Computed values

Within RPBE, an isolated Mo adatom on a pseudomorphic Pd monolayer on W(110) (remark: the same calculation in r2SCAN+rVV10 missed its lab check on metal adatoms; functionals disagree on its spin; the added element's arrangement is assumed) is found to have an adsorption energy referenced to the isolated gas-phase atom (negative if bound) of -2.149 eV.
Within rev-vdW-DF2, a single Zn adatom on a MoS<sub>2</sub> monolayer (remark: the same calculation in r2SCAN+rVV10 missed its lab check on metal adatoms) is found to have an adsorption energy referenced to the isolated gas-phase atom (negative if bound) of -0.163 eV.
W_1 on Ru(0001) was studied in r2SCAN+rVV10 (remark: this method missed its lab check on metal adatoms), where its adsorption energy referenced to the isolated gas-phase atom (negative if bound) equals -6.839 eV.
Mo/Cu(111) (single adatom, 1.5% biaxial tensile strain) was studied in DFT-PBEsol (remark: the same calculation in r2SCAN+rVV10 missed its lab check on metal adatoms), where its adsorption energy referenced to the isolated gas-phase atom (negative if bound) equals -2.879 eV.
Within r2SCAN+rVV10, a single Mo adatom on Ta(110) with W in a quarter of its top layer (remark: this method missed its lab check on metal adatoms; the added element's arrangement is assumed) is found to have an adsorption energy referenced to the isolated gas-phase atom (negative if bound) of -5.195 eV.
a single Ag adatom on the adsorbate-free Ti-terminated TiN(111) face was studied in r2SCAN+rVV10 (remark: this method missed its lab check on metal adatoms; the slab's magnetism may be an artefact), where its adsorption energy referenced to the isolated gas-phase atom (negative if bound) equals -3.228 eV.
a single Rh adatom on Rh(111) with Ta in a quarter of its top layer was studied in r2SCAN+rVV10 (remark: this method missed its lab check on metal adatoms; the program warned about an electronic state; the slab's magnetism may be an artefact; the added element's arrangement is assumed), where its adsorption energy referenced to the isolated gas-phase atom (negative if bound) equals -4.943 eV.
Within r2SCAN+rVV10, Ni_1 on Ir(111) (remark: this method missed its lab check on metal adatoms; functionals disagree on its spin) is found to have an adsorption energy referenced to the isolated gas-phase atom (negative if bound) of -4.063 eV.
Au_1 on Pt(111) was studied in DFT-PBEsol (remark: the same calculation in r2SCAN+rVV10 missed its lab check on metal adatoms), where its adsorption energy referenced to the isolated gas-phase atom (negative if bound) equals -3.222 eV.
Within r2SCAN+rVV10, a single W adatom on a pseudomorphic W bilayer on the Mo(110) surface (remark: this method missed its lab check on metal adatoms; the added element's arrangement is assumed) is found to have an adsorption energy referenced to the isolated gas-phase atom (negative if bound) of -6.814 eV.
Within r2SCAN+rVV10, an individual N adatom on the bare Ta-terminated (0001) face of θ-phase TaN (remark: not checked against measurements; the program warned about an electronic state; the slab's magnetism may be an artefact) is found to have an adsorption energy referenced to the isolated gas-phase atom (negative if bound) of -7.728 eV.
Within RPBE, a single Co adatom on Co(0001) under 1.5% of biaxial compression (remark: the same calculation in r2SCAN+rVV10 missed its lab check on metal adatoms) is found to have an adsorption energy referenced to the isolated gas-phase atom (negative if bound) of -3.326 eV.
an isolated C adatom on the bare MgO(100) surface was studied in HSE06+D3(BJ)//r2SCAN+rVV10 (remark: not checked against measurements), where its adsorption energy referenced to the isolated gas-phase atom (negative if bound) equals -2.778 eV.
Within DFT-PBEsol, a single Ru adatom on Si(111), with one F on each top Si atom (remark: the same calculation in r2SCAN+rVV10 missed its lab check on metal adatoms; it lies within the top layers, so is no ordinary adatom; an idealized termination) is found to have an adsorption energy referenced to the isolated gas-phase atom (negative if bound) of -5.995 eV.